DFT results

Mg3Ti4(PO4)6 (P-1, triclinic) / hybrid DFT (HSE06) / theoretical smallest direct band-gap energy Eg,dir 2.84 eV
BaMg(CO3)2 (R-3) / hybrid DFT (HSE06) / theoretical smallest direct band-gap energy Eg,dir 6.28 eV / theoretical Eg (with SOC) 6.26 eV
Na2TlPuCl8 (P2/m, monoclinic) / hybrid DFT (HSE06) / theoretical smallest direct band-gap energy Eg,dir 1.97 eV
HgAu2O4 (I41/a, tetragonal) / hybrid DFT (HSE06) / theoretical smallest direct band-gap energy Eg,dir 2.12 eV / theoretical Eg (with SOC) 2.09 eV / theoretical minimum direct band gap with spin-orbit coupling 2.09 eV
Pb3MgBr8 (R-3m, rhombohedral) / hybrid DFT (HSE06) / theoretical smallest direct band-gap energy Eg,dir 3.70 eV / theoretical Eg (with SOC) 3.18 eV / theoretical minimum direct band gap with spin-orbit coupling 3.18 eV
KAgCu2Cl4 (I222) / hybrid DFT (HSE06) / theoretical smallest direct band-gap energy Eg,dir 4.12 eV / theoretical Eg (with SOC) 3.10 eV
CdAl2SeS3 (P1) / hybrid DFT (HSE06) / theoretical smallest direct band-gap energy Eg,dir 3.68 eV / theoretical Eg (with SOC) 3.57 eV
Ag3Sb3O6(PO4)2 (P21/c, monoclinic) / hybrid DFT (HSE06) / theoretical smallest direct band-gap energy Eg,dir 2.37 eV / theoretical Eg (with SOC) 2.33 eV / theoretical minimum direct band gap with spin-orbit coupling 2.33 eV